Calculated properties

r2SCAN meta-GGA predicts that an O atom (bonded to 2 Ga and 1 Zn; 3.10 Å from the defect) at interstitial H (charge +1; as a hydroxyl; nearest metals Ga at 2.3 Å, Zn at 2.5 Å, Zn at 2.7 Å, In at 2.8 Å and In at 3.5 Å) in amorphous InGaZnO4 (cooled at 270 K/ps) (remark: not checked against measurements; a learned potential made the glass; includes a lasting rearrangement of the glass; without the cell's charged background, about 0.2 eV higher per unit of positive charge; with the core hole its sign may differ) has an O 1s binding energy shift in the initial-state approximation, relative to the O mean in the pristine film of 0.09 eV and an initial-state oxygen 1s core-electron binding energy minus that of the same atom without the defect of 0.00 eV.
r2SCAN meta-GGA gives an O atom (bonded to 1 In and 2 Ga; 3.37 Å from the defect) at an O vacancy (charge +2; the missing O was bonded to 1 In and 2 Ga; nearest metals Ga at 2.0 Å, In at 2.4 Å, Ga at 2.5 Å, Ga at 3.4 Å and Ga at 3.7 Å) in amorphous InGaO_x (In/Ga = 1/5) (remark: not checked against measurements; a learned potential made the glass; the structure isn't a minimum in HSE06; includes a lasting rearrangement of the glass; without the cell's charged background, about 0.2 eV higher per unit of positive charge; with the core hole its sign may differ) an O 1s binding energy shift in the initial-state approximation, relative to the O mean in the pristine film of 0.87 eV and an initial-state oxygen 1s core-electron binding energy minus that of the same atom without the defect of 0.27 eV.
r2SCAN meta-GGA gives an O atom (neighbours Ga at 1.82 Å (which has 4 O), Zn at 1.94 Å (4 O), Zn at 2.08 Å (5 O)) in amorphous 1:1:4 indium-gallium-zinc oxide (defect-free, quenched sample 1) (remark: not checked against measurements; a learned potential made the glass) an O 1s binding energy shift in the initial-state approximation, relative to the O mean in the pristine film of -0.20 eV.
r2SCAN meta-GGA gives an O atom (bonded to 3 In and 1 Zn; 2.92 Å from the defect) at an O vacancy holding one H (charge +1; as H on metal; the missing O was bonded to 2 In and 1 Zn; nearest metals In at 1.8 Å, Zn at 1.9 Å, In at 2.1 Å, In at 3.3 Å and Zn at 3.4 Å) in amorphous In-Ga-Zn oxide (In:Ga:Zn = 3:1:1) (remark: not checked against measurements; a learned potential made the glass; includes a lasting rearrangement of the glass; without the cell's charged background, about 0.2 eV higher per unit of positive charge; with the core hole its sign may differ) an O 1s binding energy shift in the initial-state approximation, relative to the O mean in the pristine film of 0.31 eV and an initial-state oxygen 1s core-electron binding energy minus that of the same atom without the defect of 0.18 eV.
r2SCAN meta-GGA predicts that an O atom (bonded to 1 In and 2 Ga; 3.05 Å from the defect) at an O vacancy (charge +2; the missing O was bonded to 3 In and 1 Ga; nearest metals In at 2.1 Å, Ga at 2.1 Å, In at 2.4 Å, In at 2.7 Å and Ga at 3.1 Å) in amorphous InGaO_x (In/Ga = 2/1) (remark: not checked against measurements; a learned potential made the glass; without the cell's charged background, about 0.2 eV higher per unit of positive charge; with the core hole its sign may differ) has an O 1s binding energy shift in the initial-state approximation, relative to the O mean in the pristine film of 0.67 eV and an initial-state oxygen 1s core-electron binding energy minus that of the same atom without the defect of 0.46 eV.
r2SCAN meta-GGA predicts that an O atom (neighbours Ga at 1.86 Å (which has 5 O), Zn at 1.95 Å (4 O), In at 2.08 Å (5 O); 3.62 Å from the defect) at an O vacancy holding one H (charge -1; as H on metal; the missing O was bonded to 1 In, 2 Ga and 1 Zn; nearest metals Zn at 1.8 Å, In at 2.2 Å, Ga at 2.4 Å, Ga at 3.1 Å and Zn at 3.4 Å) in amorphous In-Ga-Zn oxide (In:Ga:Zn = 1:2:1) (remark: not checked against measurements; a learned potential made the glass; it may ionize in a larger cell; metals trap two of the electrons, and in HSE06 such forms are almost never as stable as charge +1; without the cell's charged background, about 0.2 eV higher per unit of positive charge; with the core hole its sign may differ) has an O 1s binding energy shift in the initial-state approximation, relative to the O mean in the pristine film of -0.73 eV and an initial-state oxygen 1s core-electron binding energy minus that of the same atom without the defect of -0.74 eV.
r2SCAN meta-GGA predicts that an O atom (bonded to 4 In; 3.57 Å from the defect) at interstitial H (charge -1; as H on metal; nearest metals In at 1.9 Å, In at 2.3 Å, Zn at 2.6 Å, Zn at 2.9 Å and In at 3.2 Å) in amorphous InZnO_x (In/Zn = 5/1) (remark: not checked against measurements; a learned potential made the glass; usually not the lowest form at this charge; without the cell's charged background, about 0.2 eV higher per unit of positive charge; with the core hole its sign may differ) has an O 1s binding energy shift in the initial-state approximation, relative to the O mean in the pristine film of 0.18 eV and an initial-state oxygen 1s core-electron binding energy minus that of the same atom without the defect of -0.20 eV.
r2SCAN meta-GGA gives an O atom (bonded to 4 Zn; 3.38 Å from the defect) at interstitial H (charge +1; as a hydroxyl; nearest metals Ga at 2.3 Å, Zn at 2.6 Å, Ga at 2.7 Å, Zn at 2.9 Å and Zn at 3.1 Å) in amorphous GaZnO_x (Ga/Zn = 1/5) (remark: not checked against measurements; a learned potential made the glass; without the cell's charged background, about 0.2 eV higher per unit of positive charge; with the core hole its sign may differ) an O 1s binding energy shift in the initial-state approximation, relative to the O mean in the pristine film of 0.09 eV and an initial-state oxygen 1s core-electron binding energy minus that of the same atom without the defect of 0.08 eV.
r2SCAN meta-GGA predicts that an O atom (bonded to 2 In and 1 Zn; 2.67 Å from the defect) at an O vacancy holding one H (charge -1; as H on metal; the missing O was bonded to 4 In; nearest metals In at 1.9 Å, In at 2.0 Å, In at 2.3 Å, In at 2.3 Å and Ga at 3.5 Å) in amorphous 3:1:2 indium-gallium-zinc oxide (remark: not checked against measurements; a learned potential made the glass; metals trap two of the electrons, and in HSE06 such forms are almost never as stable as charge +1; without the cell's charged background, about 0.2 eV higher per unit of positive charge; with the core hole its sign may differ) has an O 1s binding energy shift in the initial-state approximation, relative to the O mean in the pristine film of -0.40 eV and an initial-state oxygen 1s core-electron binding energy minus that of the same atom without the defect of -0.51 eV.
r2SCAN meta-GGA predicts that an O atom (bonded to 3 Zn; 3.04 Å from the defect) at an O vacancy (charge +2; the missing O was bonded to 2 Ga and 2 Zn; nearest metals Zn at 2.4 Å, Ga at 2.4 Å, Zn at 2.5 Å, Ga at 3.0 Å and Zn at 3.1 Å) in amorphous In-Ga-Zn oxide (In:Ga:Zn = 1:3:6) (remark: not checked against measurements; a learned potential made the glass; without the cell's charged background, about 0.2 eV higher per unit of positive charge; with the core hole its sign may differ) has an O 1s binding energy shift in the initial-state approximation, relative to the O mean in the pristine film of -0.78 eV and an initial-state oxygen 1s core-electron binding energy minus that of the same atom without the defect of 0.08 eV.
r2SCAN meta-GGA gives an O atom (bonded to 4 In; 2.45 Å from the defect) at an O vacancy (charge +2; the missing O was bonded to 3 In and 1 Ga; nearest metals In at 2.2 Å, In at 2.3 Å, In at 2.4 Å, Ga at 2.4 Å and In at 3.1 Å) in amorphous 4:1:1 indium-gallium-zinc oxide (remark: not checked against measurements; a learned potential made the glass; without the cell's charged background, about 0.2 eV higher per unit of positive charge; with the core hole its sign may differ) an O 1s binding energy shift in the initial-state approximation, relative to the O mean in the pristine film of 0.23 eV and an initial-state oxygen 1s core-electron binding energy minus that of the same atom without the defect of 0.51 eV.